Sn in the symmetric tilt Σ3(112)/[11̄0] GB of fcc Rh, A = 0.71 nm² per solute
functional: GGA-PBEsol
remark: the same calculation in r2SCAN missed its lab check
minimum segregation energy over all sites, relative to a substitutional site in bulk Rh (negative if bound): -0.38 eV

interfacial Si in the Rh(111)/Si₃N₄(0001) coincidence interface (beta polymorph of Si₃N₄), substituting on the most open Rh site, one solute atom per 1.56 nm², matched at 25:3 surface cells, rotated by 30°, Si₃N₄ strained by 2% and 2%
functional: r²SCAN
remark: not checked against measurements; an idealized interface, with no sites tried inside the Si3N4
ΔE_seg (bulk Rh substitutional reference, negative = exothermic segregation): -0.38 eV

P segregant at the Ti-terminated Rh(111)/TiN(111) coincidence interface, Γ = 1/1.00 atoms/nm², 16:13 interface supercell, twisted by 13.9°, TiN lattice strained -0.4% and -0.4%
functional: r²SCAN
remark: not checked against measurements; an idealized interface, with no sites tried inside the TiN
minimum segregation energy over all sites, relative to a substitutional site in bulk Rh (negative if bound): -0.62 eV

Co at the Rh(111)‖3C-SiC(111) coincidence interface, SiC being Si-terminated, solute on an Rh site 1.0 Å from the interface, one per 0.75 nm², 4:3 cell match, 30° rotation, SiC strain 0.7% and 0.7%
functional: r²SCAN
remark: not checked against measurements; an idealized interface, with no sites tried inside the SiC
ΔE_seg (bulk Rh substitutional reference, negative = exothermic segregation): -0.10 eV